r²SCAN with independent particles and G0W0's gap predicts that rhombohedral BFO (gap: G0W0, wavelength: 193, thickness: 500) has a spread in the absorption edge across light polarizations of 0.04 eV, an optical absorption coefficient α at 193 nm of 99.245 per μm, a theoretical maximum solar cell efficiency for a film 500 nm thick of 4.7 %, an ε_∞ (IPA) of 6.60 and an Abbe number V_d of 8.6.
r²SCAN+rVV10 with independent particles and HSE06's gap gives InSb3S6 (Cmc21, No. 36) a spread in the absorption edge across light polarizations of 0.17 eV, an ε_∞ (IPA) of 9.06, a theoretical maximum solar cell efficiency for a film 500 nm thick of 20.9 % and an optical absorption coefficient α at 589 nm of 1.85 per μm.
r²SCAN with independent particles and G0W0's gap predicts that zinc-blende ZnTe (gap: G0W0, wavelength: 589, thickness: 100) has a spread in the absorption edge across light polarizations of 0.00 eV, an optical absorption coefficient α at 589 nm of 0.00 per μm, a theoretical maximum solar cell efficiency for a film 100 nm thick of 5.3 % and an ε_∞ (IPA) of 7.03. In the lab, it shows an electronic permittivity of 7.28 (300 K).